Computed values

Within RPBE on r2SCAN geometries, solute Fe atoms in tantalum mononitride (space group P-6m2, No. 187) (rich limits from the elemental reference phases or the onset of spontaneous vacancy formation, neglecting secondary compound phases) (remark: the same calculation in r2SCAN missed its lab check; may not be converged with the cell's size; this route is in doubt) is found to have a Q (V_N mechanism, equilibrium, Ta-rich, from the most stable site) of 7.50 eV and an activation energy for N-vacancy-mediated diffusion at equilibrium under N-rich conditions, referenced to the most stable site of 13.17 eV.